First-principles data

We ran HSE06 on r2SCAN geometries on the O atom (of those within 4 Å) whose 1s level changes most at an O vacancy (charge 0) in a-InGaO (In:Ga = 1:1) (remark: such values missed their lab check; a learned potential made the glass; some sites may ionize in a larger cell; some sites aren't minima in HSE06; some sites include a lasting rearrangement of the glass) and found that its mean magnitude of the ¹⁷O quadrupolar coupling constant C_Q over 16 sites is 4.39 MHz, its unsigned ¹⁷O QCC (C_Q), min. over 16 sites is 1.62 MHz, its highest absolute value of C_Q(¹⁷O) across 16 sites is 6.12 MHz and its standard deviation (1σ) of the magnitude of the ¹⁷O quadrupolar coupling constant C_Q over 16 sites is 1.48 MHz.